{"formula": "CuTeBiSe", "sg": "R3m", "xc": "DFT-PBEsol", "heat of formation [eV per atom]": 0.00}
{"formula": "Cu3Au2", "sg": "R-3m", "xc": "vdW-DF-cx", "density of states N(E) averaged over approximately EF ± 0.2 eV [states/eV per atom]": 0.293}